First-principles data

formula & symmetry & system & theory & remark & result & measured \\
\hline
AgCu2Sn & Ama2, orthorhombic & - & PET-OMat-S (machine-learned potential) & - & bulk modulus K 91 GPa & - \\
Na2ClF & P4/mmm & - & DFT-PBEsol & - & ΔEf -2.25 eV/atom & - \\
VAlO3 & R-3 & (0001) surface, 4.5 Å film & DFT-PBEsol & - & specific surface energy 1.66 J/m^2 & - \\
Li2CdZnP2 & R3m & (11-20) surface, 4.2 Å film & DFT-PBEsol & - & electron affinity (EA) 2.84 eV & - \\
Cu2InGaO4 & P-3m1, trigonal & - & MACE-MPA-0 (machine-learned potential) & - & V/N 12.9 Å3/atom & - \\
MgScAg2 & P4/mmm, tetragonal & - & DFT-PBE & - & mass density 6.043 g/cm^3; mean distance to the closest neighbouring atom 2.941 angstrom; average distance from Sc to its 8 nearest neighbors 2.941 angstrom; average distance from Mg to its 8 nearest neighbors 2.941 angstrom & - \\
(11-20)-oriented InAl2N2P surface & P3m1, trigonal & 5.2 Å film & DFT (r2SCAN) & - & ionisation energy 5.24 eV & - \\
AlTaO4 & Cmmm, orthorhombic & Si on the Al site, 1 in 4 & SevenNet-0 (machine-learned potential) & - & ΔE_sub 1.40 eV & - \\
KAgO2 & P2_1/c, monoclinic & - & MACE-MPA-0 (machine-learned potential) & - & V/N 16.4 Å3/atom & - \\
B-phase VO2 & - & - & DFT (r2SCAN) & doubtful: it includes the strain energy of another functional's geometry & ΔEf -2.63 eV/atom & VO2 (P21/c): formation enthalpy = -738 kJ/mol (298 K) \\
PdIn & R-3m, rhombohedral & Cd on the In site, 1 in 16 & DFT-PBEsol & - & unit-cell edge length a 3.103 angstrom; c-axis length 12.74 angstrom; average of the 12 shortest interatomic distances from the doping site 2.939 angstrom; change in cell volume per atom -0.323 % & - \\
(11-20)-oriented InGaZnO4 surface & R3m, rhombohedral & 5.0 Å film & DFT (r2SCAN) & doubtful: the cell's symmetry or starting geometry may have kept it from a lower structure & specific surface energy 1.35 J/m^2 & - \\